Simulation summary

## amorphous SiO₂ surface bearing 4.1 OH groups per nm², reaction [C7H18NO2Si]* + Ru(tmm)(CO)3 → [C7H18NO2Si]Ru(tmm)(CO)2* + CO (Ru(tmm)(CO)3 = tricarbonyl(trimethylenemethane)ruthenium) at a full inhibitor layer of (3-aminopropyl)triethoxysilane (bound by APTES + H* → SiC7H18NO2* + C2H6O; 1.4 per nm²), 1.45 nm² cell
ωB97M-V//r2SCAN+rVV10 results
remark: not checked against measurements; an unconfirmed saddle; one patch of a glass that a learned potential made; other bonds change too; the slab has a lower form
apparent barrier (transition state vs. separated reactants): 1.05 eV
reaction barrier from the adsorbed state: 1.72 eV

## amorphous InGaZnO₄ with a low mass density of 5.24 g cm⁻³, O atom (bonded to 2 In and 1 Ga at 1.85 to 2.06 Å), defect-free, quenched sample 2
r²SCAN results
remark: such values missed their lab check; a learned potential made the glass
electric quadrupole coupling constant C_Q of the O-17 nucleus: 5.13 MHz
electric-field-gradient (EFG) asymmetry η: 0.47